| formula | symmetry | functional | bulk modulus [GPa] |
|---|---|---|---|
| HfZr2B6 | P6/mmm | HSE06 | 255 |